Simulation summary

Compound  Case  Functional  Remark  Result
bare Au(111) substrate  ordered monolayer of the phosphonic acid C8H19O3P (R-PO(OH)2 → RPO3H* + ½ H2, R = octyl), Γ = 4.58 molecules nm⁻², 1/cell  optB88-vdW on rev-vdW-DF2 geometries  not checked against measurements; without the herringbone reconstruction  reaction energy per molecule relative to the uncoated surface and gas-phase molecules (negative = favorable) -1.43 eV
melt-quenched amorphous InGaZnO$_{4}$ (quench rate 270 K/ps)  O atom (of a hydroxyl; neighbours Zn at 2.03 Å (which has 4 O), In at 2.21 Å (6 O), In at 2.62 Å (6 O); H at 0.978 Å; 0.98 Å from the defect) at an O vacancy holding two H (charge +2; as one H on metal and a hydroxyl; the missing O was bonded to 1 In, 1 Ga and 2 Zn; nearest metals Ga at 1.8 Å, Zn at 2.1 Å, In at 2.3 Å, Zn at 2.5 Å and Zn at 3.3 Å)  LAK ΔSCF on r2SCAN geometries  a learned potential made the glass; without the cell's charged background, about 0.2 eV higher per unit of positive charge  O 1s core-level shift (CLS) from the mean O binding energy in the pristine film 0.93 eV